Within r2SCAN, calibrated, rhombohedral Sn₃RuMoO₄ (R3m, #160) (element: Sn) is found to have an isomer shift of ¹¹⁹Sn of 2.77 mm/s.

Within r2SCAN+rVV10, calibrated, rhombohedral Sn₃OsWO₄ (R3m, #160) is found to have an isomer shift of ¹¹⁹Sn of 2.61 mm/s.

Within r2SCAN, calibrated, SnI2Cl6 (P-1) (element: Sn) is found to have an isomer shift of ¹¹⁹Sn of 0.96 mm/s.

Within r2SCAN, calibrated, rhombohedral Sn₃IrPO₄ (R3, #146) (element: Sn) is found to have an isomer shift of ¹¹⁹Sn of 2.58 mm/s.

rhombohedral K₂Sn₂O₃ (R3̄m, #166) was studied in r2SCAN+rVV10, calibrated, where its isomer shift of ¹¹⁹Sn equals 2.08 mm/s.

monoclinic Cs₂SnH₂F₄ (C2/m, #12) was studied in r2SCAN+rVV10, calibrated, where its isomer shift of ¹¹⁹Sn equals 0.80 mm/s.

tetragonal CsSn₂Br₅ (I4/mcm, #140) was studied in r2SCAN+rVV10, calibrated, where its isomer shift of ¹¹⁹Sn equals 3.94 mm/s.

tetragonal Gd₂SnO₂Cl₄ (P4mm, #99) was studied in r2SCAN+rVV10, calibrated, where its isomer shift of ¹¹⁹Sn equals 4.00 mm/s.